First-principles data

At the DFT-HSE06 level, Na on Al's site in α-Al2O3 in R-3c (in its lowest form at each charge) (remark: not checked against measurements) shows a trace of the relaxation volume tensor for q = -2, EF at the VBM of 9.9 Å3, a relaxation volume at charge -2, Fermi level at the bottom of the conduction band of -6.5 Å3, a formation energy shift per percent of tensile biaxial (001) strain, q = -2, at EF = EV of -441 meV/% and a formation energy strain slope, uniaxial tension ∥ [100], q = -2, EF − E_VBM = 0 of -154 meV/%.

At the DFT-r2SCAN level, a Cu atom occupying a Mg lattice site in rock-salt MgO (lowest-energy configuration for each charge state) (remark: not checked against measurements) shows a trace of the relaxation volume tensor for q = +1, EF at the VBM of -0.9 Å3 and a relaxation volume at charge +1, Fermi level at the bottom of the conduction band of 8.9 Å3.

According to DD-r2SCAN, interstitial Ta in wurtzite GaN in P63mc (in its lowest form at each charge) (remark: the same atoms are lower as another defect; not checked against measurements) has a trace of the relaxation volume tensor for q = +2, EF at the VBM of 22.3 Å3, a relaxation volume at charge +2, Fermi level at the bottom of the conduction band of 34.4 Å3, a formation energy shift per percent of tensile biaxial (001) strain, q = +2, at EF = EV of -464 meV/%, a strain sensitivity of the defect formation energy under [100] uniaxial tensile stress, signed minimum over orientations (q = +2, Fermi level at VBM) of -165 meV/% and a maximum strain derivative of the defect formation energy over orientations, uniaxial tension along [100], charge state +2, Fermi level at the VBM of -152 meV/%.

At the DFT-HSE06 level, a Re atom occupying an Al lattice site in wurtzite AlN in P63mc (lowest-energy configuration for each charge state) (remark: not checked against measurements) shows a relaxation volume ΔV_rel of the 0 charge state of 4.0 Å3, a dE_f/dε for biaxial strain in the (001) plane, tension positive, q = 0 of -163 meV/% and a strain derivative of the defect formation energy under uniaxial tension along [100], charge state 0 of -58 meV/%.

According to DFT-r2SCAN, sulfur trapped by the nitrogen vacancy in TiN (titanium nitride) in Fm-3m (S coordinated by 6 Ti) (remark: rough, from a coarse k-mesh) has a relaxation volume of 11.9 Å3.

According to HSEsol, the O self-interstitial adjacent to the O self-interstitial in quartz (SiO2) in P3221 (lowest-energy configuration for each charge state) (remark: not checked against measurements) has a trace of the relaxation volume tensor for q = -2, EF at the VBM of 37.7 Å3, a relaxation volume at charge -2, Fermi level at the bottom of the conduction band of 4.4 Å3, a formation energy shift per percent of tensile biaxial (001) strain, q = -2, at EF = EV of -151 meV/%, a strain sensitivity of the defect formation energy under [100] uniaxial tensile stress, signed minimum over orientations (q = -2, Fermi level at VBM) of -102 meV/% and a maximum strain derivative of the defect formation energy over orientations, uniaxial tension along [100], charge state -2, Fermi level at the VBM of -39 meV/%.

At the DFT-HSE06 level, an interstitial H atom adjacent to an interstitial H atom in rhombohedral LaAlO3 (lowest-energy configuration for each charge state) (remark: rough, as the host's stress is far from linear; not checked against measurements) shows a relaxation volume ΔV_rel of the 0 charge state of 7.9 Å3, a dE_f/dε for biaxial strain in the (001) plane, tension positive, q = 0 of -64 meV/%, a strain sensitivity of the defect formation energy under [100] uniaxial tensile stress, signed minimum over orientations (q = 0) of -95 meV/% and a rate of change of the formation energy with uniaxial-stress tensile strain along [100], q = 0, highest value over orientations of 46 meV/%.

According to DFT-r2SCAN, Cu on Ti's site in α-Ti in P63/mmc (remark: the same calculation in PBEsol missed its lab check) has a relaxation volume of -6.5 Å3, a dE_f/dε for biaxial strain in the (001) plane, tension positive of 64 meV/% and a strain coefficient of the formation energy for uniaxial stress along [100], tension positive of 20 meV/%.

According to DFT-r2SCAN, a B atom occupying a C lattice site adjacent to a C vacancy in 4H-SiC (lowest-energy configuration for each charge state) (remark: not checked against measurements) has a trace of the relaxation volume tensor for q = +1, EF at the VBM of 4.5 Å3, a relaxation volume at charge +1, Fermi level at the bottom of the conduction band of 4.9 Å3, a formation energy shift per percent of tensile biaxial (001) strain, q = +1, at EF = EV of -126 meV/%, a strain sensitivity of the defect formation energy under [100] uniaxial tensile stress, signed minimum over orientations (q = +1, Fermi level at VBM) of -70 meV/% and a maximum strain derivative of the defect formation energy over orientations, uniaxial tension along [100], charge state +1, Fermi level at the VBM of -25 meV/%.

At the DFT-r2SCAN level, a Mg atom occupying a Hf lattice site adjacent to an interstitial H atom in HfZrO4 (hafnium zirconium oxide) in Pc (alloy with ordered site occupancies, energetically preferred defect structure taken separately for each charge) (remark: the pair may not be bound; not checked against measurements) shows a trace of the relaxation volume tensor for q = -3, EF at the VBM of 6.4 Å3, a relaxation volume at charge -3, Fermi level at the bottom of the conduction band of 0.1 Å3, a formation energy shift per percent of tensile biaxial (001) strain, q = -3, at EF = EV of -37 meV/% and a formation energy strain slope, uniaxial tension ∥ [100], q = -3, EF − E_VBM = 0 of 67 meV/%.

According to DD-r2SCAN, a F atom occupying an O lattice site adjacent to a F atom occupying an O lattice site in cubic Y2O3 in Ia-3 (lowest-energy configuration for each charge state) (remark: not checked against measurements) has a trace of the relaxation volume tensor for q = -1, EF at the VBM of 9.9 Å3 and a relaxation volume at charge -1, Fermi level at the bottom of the conduction band of 5.3 Å3.

According to DFT-r2SCAN, a Sn atom occupying a Si lattice site in alpha-MoSi2 in I4/mmm (remark: not checked against measurements) has a relaxation volume of 9.4 Å3, a dE_f/dε for biaxial strain in the (001) plane, tension positive of -181 meV/% and a strain coefficient of the formation energy for uniaxial stress along [100], tension positive of -69 meV/%.

According to DD-r2SCAN, an interstitial H atom adjacent to the O self-interstitial in ferroelectric orthorhombic HfO2 (lowest-energy configuration for each charge state) (remark: not checked against measurements) has a trace of the relaxation volume tensor for q = -1, EF at the VBM of 9.4 Å3, a relaxation volume at charge -1, Fermi level at the bottom of the conduction band of 7.6 Å3, a formation energy shift per percent of tensile biaxial (001) strain, q = -1, at EF = EV of -109 meV/% and a formation energy strain slope, uniaxial tension ∥ [100], q = -1, EF − E_VBM = 0 of -30 meV/%.

At the DFT-r2SCAN level, off-center Cl_Si in YSi (yttrium silicide) in Cmcm shows a relaxation volume V_rel calculated with a supercell of 192 lattice sites of 8.2 Å3, a nearest defect atom–Y distance of 2.52 Å, a displacement of the Cl defect atom from its site center of 0.80 Å and a Bader charge on the Cl point-defect atom of -1.01 e.

At the DFT-PBEsol level, an interstitial N atom in fcc Ir (minimum-energy geometry along the jump path) (remark: this method missed its lab check) shows a relaxation volume of 10.2 Å3.

According to DFT-r2SCAN, diffusion of interstitial N in Rh-Al compound RhAl in Pm-3m (at the highest-energy saddle point for 3D diffusion, N coordinated by 2 Al and 2 Rh) (remark: rough, from a coarse k-mesh) has a relaxation volume of 11.1 Å3.

According to DFT-r2SCAN, a lattice vacancy in α-W (minimum-energy geometry along the jump path) (remark: the same calculation in PBEsol missed its lab check) has a relaxation volume of -5.5 Å3.

According to DFT-HSE06, a vacancy of B in BN in F-43m (in its lowest form at each charge) (remark: not checked against measurements) has a trace of the relaxation volume tensor for q = -1, EF at the VBM of 1.7 Å3, a relaxation volume at charge -1, Fermi level at the bottom of the conduction band of 1.1 Å3, a lowest (most negative or least positive) strain derivative of the formation energy among defect orientations, (001) biaxial tension, charge state -1, Fermi level at the valence band maximum of -101 meV/%, a (dE_f/dε_∥)_max over orientations, (001) biaxial strain, tension positive, q = -1, EF = E_VBM of -48 meV/%, a strain sensitivity of the defect formation energy under [110] uniaxial tensile stress, signed minimum over orientations (q = -1, Fermi level at VBM) of -92 meV/% and a maximum strain derivative of the defect formation energy over orientations, uniaxial tension along [110], charge state -1, Fermi level at the VBM of -10 meV/%.

At the DD-r2SCAN level, Li on Ga's site next to N on O's site in beta-Ga2O3 in C2/m (in its lowest form at each charge) (remark: not checked against measurements) shows a trace of the relaxation volume tensor for q = +1, EF at the VBM of 5.4 Å3 and a relaxation volume at charge +1, Fermi level at the bottom of the conduction band of 12.5 Å3.

According to DD-r2SCAN, a N atom occupying an O lattice site adjacent to a La vacancy in hexagonal La2O3 in P-3m1 (lowest-energy configuration for each charge state) (remark: not checked against measurements) has a trace of the relaxation volume tensor for q = +2, EF at the VBM of 6.9 Å3, a relaxation volume at charge +2, Fermi level at the bottom of the conduction band of 7.9 Å3, a formation energy shift per percent of tensile biaxial (001) strain, q = +2, at EF = EV of 82 meV/%, a strain sensitivity of the defect formation energy under [100] uniaxial tensile stress, signed minimum over orientations (q = +2, Fermi level at VBM) of 14 meV/% and a maximum strain derivative of the defect formation energy over orientations, uniaxial tension along [100], charge state +2, Fermi level at the VBM of 17 meV/%.

According to DFT-r2SCAN, substitutional Ge adjacent to a lattice vacancy in diamond cubic Si (minimum-energy geometry along the jump path) (remark: a rival form or path lies close; this method missed its lab check) has a relaxation volume ΔV_rel of the 0 charge state of -17.7 Å3.

At the DFT-r2SCAN level, an interstitial S atom in TiSi2 (titanium silicide) in Fddd (lattice parameters ordered a < b < c) (remark: a host atom left its site as it relaxed) shows a relaxation volume V_rel calculated with a supercell of 192 lattice sites of 17.6 Å3 and a nearest defect atom–Si distance of 2.18 Å.

At the DFT-r2SCAN level, substitutional vanadium in fcc Cu (remark: the same calculation in PBEsol missed its lab check) shows a relaxation volume of 4.0 Å3, a dE_f/dε for biaxial strain in the (111) plane, tension positive of -52 meV/% and a strain coefficient of the formation energy for uniaxial stress along [100], tension positive of -7 meV/%.

At the DFT-r2SCAN level, an As atom occupying a Zr lattice site in monoclinic ZrO2 (lowest-energy configuration for each charge state) (remark: not checked against measurements) shows a trace of the relaxation volume tensor for q = -1, EF at the VBM of 7.7 Å3, a relaxation volume at charge -1, Fermi level at the bottom of the conduction band of 7.6 Å3, a formation energy shift per percent of tensile biaxial (001) strain, q = -1, at EF = EV of -76 meV/% and a formation energy strain slope, uniaxial tension ∥ [100], q = -1, EF − E_VBM = 0 of -92 meV/%.